Calculated properties

GeCl3F3Si (C2/m, #12), at p = 2 GPa by rVV10 → hole conductivity effective mass (directional harmonic mean) 1.345 mₑ
TlCdZnAgS4 (Ama2, #40) by PBEsol (remark: doubtful: the gap is so narrow that the bands may be inverted) → conduction-band effective mass 0.05 mₑ
Au6LiCoMn (Cm, #8) by HSE06 → maximum spin magnetic moment on a single atom 4.513 μ_B
CrCu4Rh2Pd (P-4m2) by PBEsol → net magnetization 0.20 μB per atom
Cd3BeTe4 (R3m) by r²SCAN → formation enthalpy -0.47 eV per atom
Ti2CrSi6 (C222) by PBEsol → formation enthalpy -0.57 eV per atom
IrNbGe (P-42m, #111) by GAM → theoretical energy band gap 0.00 eV
Co2Ti (C2/m, #12) by PBEsol → vt (polycrystal) 3.346 km/s, θD^el 493.5 K